First-principles data

Task: estimate the rev-vdW-DF2//r2SCAN+rVV10 result for the ligand transfer F* + SiCl(CH3)3 → Cl* + SiF(CH3)3, which hands Cl to a top Hf atom (originally bonded to 5 F and 1 O) on amorphous HfO2 (6.7 F nm⁻²) (cell area 1.19 nm²) (remark: not checked against measurements; one patch of a glass that a learned potential made; the surface is metastable, as it has a lower form).
Answer: ΔE_ads before reaction (negative if bound) -0.74 eV, overall reaction energy, separated reactants to separated products -0.10 eV, ΔE from separated reactants to adsorbed products, prior to desorption -0.61 eV and E_des(product) 0.51 eV

Q: What does HSE06-D3(BJ)//r2SCAN+rVV10 give for the reaction SiH3(g) + H* → SiH4(g) (abstraction by a radical) at a surface C atom on H-passivated diamond(110) (surface supercell of 1.07 nm²) (remark: not checked against measurements)?
A: The adsorption energy of the reactant before it reacts (negative values mean binding) is -0.28 eV, the reaction energy ΔE, separated reactants → separated products is 0.29 eV, the energy of the adsorbed products relative to the separated reactants, before desorption is -0.01 eV and the energy required to desorb the gaseous product is 0.30 eV.